* amorphous HfO₂ with 6.7 OH/nm², reaction O-H* + CoCp(CO)2 → O-Co(CO)2* + CpH (CoCp(CO)2 = dicarbonyl(cyclopentadienyl)cobalt), 1.19 nm² cell, gas at 10 Pa: transition-state theory on optB88-vdW//r2SCAN+rVV10 (remark: r2SCAN+rVV10 missed its lab check on sticking probabilities; one patch of a glass that a learned potential made; other bonds change too; the saddle may be that of another motion; with estimated vibrations) log10 of the net rate per site in s⁻¹ at 150 °C, ignoring competing reactions -10.4, log10 of the net rate per site in s⁻¹ at 250 °C, ignoring competing reactions -8.6, log10 of the net rate per site in s⁻¹ at 350 °C, ignoring competing reactions -7.3, log10 of the net rate per site in s⁻¹ at 450 °C, ignoring competing reactions -6.4
* α-cristobalite SiO2(101) with 4.9 single silanols per nm², reaction O-H* + MoCl5 → O-MoCl4* + HCl at a full inhibitor layer of (dimethylamino)trimethylsilane (bound by SiMe3(NMe2) + H* → SiC3H9* + C2H7N; 2.5 per nm²), 1.63 nm² cell, gas at 10 Pa: transition-state theory on optB88-vdW//r2SCAN+rVV10 (remark: not checked against measurements; with estimated vibrations) log10 of the net rate per site in s⁻¹ at 250 °C, ignoring competing reactions -14.2, log10 of the net rate per site in s⁻¹ at 400 °C, ignoring competing reactions -11.5, log10 of the net rate per site in s⁻¹ at 550 °C, ignoring competing reactions -9.7
* clean copper (111) surface, reaction Hf(MeCp)2Me2 → Hf(MeCp)Me2* + MeCp* (Hf(MeCp)2Me2 = dimethylbis(methylcyclopentadienyl)hafnium), 1.48 nm² cell, gas at 10 Pa: transition-state theory on optB88-vdW//r2SCAN+rVV10 (remark: r2SCAN+rVV10 missed its lab check on sticking probabilities; the product can fall back, so it assumes a further step that takes 1 s; the saddle may be that of another motion; with estimated vibrations) log10 of the net rate per site in s⁻¹ at 150 °C, ignoring competing reactions -8.1, log10 of the net rate per site in s⁻¹ at 250 °C, ignoring competing reactions -7.2, log10 of the net rate per site in s⁻¹ at 350 °C, ignoring competing reactions -8.0, log10 of the net rate per site in s⁻¹ at 450 °C, ignoring competing reactions -8.8
* (0001) surface of β-Si₃N₄ bearing 6.0 chlorine atoms and 6.0 NH groups per square nanometer, reaction Ru(dmbd)(CO)3 → Ru(dmbd)(CO)2* + CO (Ru(dmbd)(CO)3 = tricarbonyl(2,3-dimethylbutadiene)ruthenium), 1.50 nm² cell, gas at 10 Pa: transition-state theory on r2SCAN+rVV10 (remark: this method missed its lab check on sticking probabilities) log10 of the net rate per site in s⁻¹ at 150 °C, ignoring competing reactions -15.3, log10 of the net rate per site in s⁻¹ at 250 °C, ignoring competing reactions -12.4, log10 of the net rate per site in s⁻¹ at 350 °C, ignoring competing reactions -10.5, log10 of the net rate per site in s⁻¹ at 450 °C, ignoring competing reactions -9.0
* bare W(110), reaction C6H6N* + H2O → aniline + OH* at a full inhibitor layer of aniline (bound by aniline → C6H6N* + ½ H2; 2.7 per nm²), 1.48 nm² cell, gas at 10 Pa: transition-state theory on rev-vdW-DF2//r2SCAN+rVV10 (remark: r2SCAN+rVV10 missed its lab check on layers' densities and losses; the loss may only thin the layer) log10 of the net rate per site in s⁻¹ at 150 °C, ignoring competing reactions -11.8, log10 of the net rate per site in s⁻¹ at 250 °C, ignoring competing reactions -8.2, log10 of the net rate per site in s⁻¹ at 350 °C, ignoring competing reactions -5.7, log10 of the net rate per site in s⁻¹ at 450 °C, ignoring competing reactions -3.9
* bare TiN(100), reaction [C8H17O3P]H* + MoCl5 → [C8H17O3P]MoCl4* + HCl at a full inhibitor layer of octylphosphonic acid (bound by OctPO3H2 → PC8H18O3* + ½ H2; 5.0 per nm²), 1.78 nm² cell, gas at 10 Pa: transition-state theory on rev-vdW-DF2//r2SCAN+rVV10 (remark: not checked against measurements; a higher saddle may lie on the way; the adsorbed precursor is ionized, so this holds only at about one per cell; with estimated vibrations) log10 of the net rate per site in s⁻¹ at 250 °C, ignoring competing reactions -12.0, log10 of the net rate per site in s⁻¹ at 400 °C, ignoring competing reactions -9.9, log10 of the net rate per site in s⁻¹ at 550 °C, ignoring competing reactions -8.4
* amorphous Al₂O₃ with 7.2 OH/nm², reaction O-H* + SiCl4 → O-SiCl3* + HCl, 1.11 nm² cell, gas at 10 Pa: transition-state theory on HSE06-D3(BJ)//r2SCAN+rVV10 (remark: r2SCAN+rVV10 missed its lab check on sticking probabilities; a lower path may exist; an adduct forms first, over the path's highest saddle; includes a surface proton's move; one patch of a glass that a learned potential made; other bonds change too; the slab has a lower form) log10 of the net rate per site in s⁻¹ at 150 °C, ignoring competing reactions 4.3, log10 of the net rate per site in s⁻¹ at 250 °C, ignoring competing reactions 4.0, log10 of the net rate per site in s⁻¹ at 350 °C, ignoring competing reactions 3.5, log10 of the net rate per site in s⁻¹ at 450 °C, ignoring competing reactions 3.1
* clean ruthenium (101̄0) surface, reaction MoOCl4 → MoCl4* + O*, 0.92 nm² cell, gas at 10 Pa: transition-state theory on optB88-vdW//r2SCAN+rVV10 (remark: r2SCAN+rVV10 missed its lab check on sticking probabilities; a bond of the adsorbed molecule is much longer than in the gas; a higher saddle may lie on the way; its electronic state is in doubt; r2SCAN+rVV10's magnetism here may be an artefact; the product can fall back, so it assumes a further step that takes 1 s; with estimated vibrations) log10 of the net rate per site in s⁻¹ at 150 °C, ignoring competing reactions 4.0, log10 of the net rate per site in s⁻¹ at 250 °C, ignoring competing reactions 3.4, log10 of the net rate per site in s⁻¹ at 350 °C, ignoring competing reactions 2.8, log10 of the net rate per site in s⁻¹ at 450 °C, ignoring competing reactions 2.4
* amorphous MoO3 with 4.1 OH per nm² (a model of molybdenum's native oxide), carrying the product of Ru(dmbd)(CO)3 → Ru(dmbd)(CO)2* + CO, reaction Ru(dmbd)(CO)2* + H2 → RuH(dmbd)(CO)2* + H* (with that H on an atom that held the fragment), 1.46 nm² cell, gas at 10 Pa: transition-state theory on r2SCAN+rVV10 (remark: not checked against measurements; a structure isn't fully relaxed; from a constrained structure, not a true saddle; its electronic state is in doubt; one patch of a glass that a learned potential made; the adsorbed and transition states count from slightly different forms of the surface; the precursor's own reaction is doubtful; the product can fall back, so it assumes a further step that takes 1 s; the reference surface relaxed to a lower form; with estimated vibrations) log10 of the net rate per site in s⁻¹ at 150 °C, ignoring competing reactions -4.6, log10 of the net rate per site in s⁻¹ at 250 °C, ignoring competing reactions -3.8, log10 of the net rate per site in s⁻¹ at 350 °C, ignoring competing reactions -4.9, log10 of the net rate per site in s⁻¹ at 450 °C, ignoring competing reactions -5.7